{"compound": "K2HgTe2", "space_group": "Ibam", "method": "HSE06", "theoretical energy band gap [eV]": 1.82}
{"compound": "Sr4TmO(BO3)3", "space_group": "Cm", "system": "(010) slab", "method": "r2SCAN+rVV10", "remark": "from the mean of two faces 1.1 eV apart; a learned potential puts a cut that couldn't be used 0.37 J/m² lower; 4f levels left out", "χ (semilocal DFT) [eV]": 1.16, "semilocal IP [eV]": 5.82}